Simulation summary

According to DFT (PBEsol), a (010)-oriented TiSi2-type titanium digermanide surface (film thickness 4.3 Å) has an average distance from each atom to its closest neighbor of 2.601 Å, a film thickness t from the outermost nuclear positions of 3.400 Å and a smallest interatomic separation of 2.578 Å.
According to DFT (PBE), a (001)-oriented K2SnTe3 surface [Cmce, No. 64] (film thickness 4.4 Å) has an average distance from each atom to its closest neighbor of 2.998 Å, a film thickness t from the outermost nuclear positions of 3.143 Å and a smallest interatomic separation of 2.751 Å.
According to DFT (PBEsol), the (100) surface of FeNiB2 [Pmn21] (6.1 Å film) (remark: doubtful) has an average distance from each atom to its closest neighbor of 1.921 Å, a film thickness t from the outermost nuclear positions of 4.652 Å and a smallest interatomic separation of 1.794 Å.
At the DFT (PBEsol) level, the (110) surface plane of tin disulfide (SnS2) [I-42d, No. 122] (film thickness 6.1 Å) shows an average distance from each atom to its closest neighbor of 2.443 Å, a film thickness t from the outermost nuclear positions of 3.509 Å and a smallest interatomic separation of 2.383 Å.
At the DFT-LDA level, a (11-20)-oriented ordered Hf0.5Ti0.5C surface [R-3m, No. 166] (film thickness 6.3 Å) shows an average distance from each atom to its closest neighbor of 2.039 Å, a film thickness t from the outermost nuclear positions of 4.621 Å and a smallest interatomic separation of 1.999 Å.
At the DFT (PBE) level, a (001)-oriented Nb2MnSi6 surface [C222, No. 21] (film thickness 6.5 Å) shows an average distance from each atom to its closest neighbor of 2.490 Å, a film thickness t from the outermost nuclear positions of 4.260 Å and a smallest interatomic separation of 2.458 Å.
According to DFT (PBEsol), a (110)-oriented MnNi4 surface [I4/mmm, No. 139] (film thickness 3.4 Å) (remark: doubtful) has an average distance from each atom to its closest neighbor of 2.305 Å, a film thickness t from the outermost nuclear positions of 1.650 Å and a smallest interatomic separation of 2.145 Å.
At the DFT (PBEsol) level, a (010)-oriented Al3PAsSb surface [Cm, No. 8] (film thickness 8.2 Å) shows an average distance from each atom to its closest neighbor of 2.413 Å, a film thickness t from the outermost nuclear positions of 6.983 Å and a smallest interatomic separation of 2.325 Å.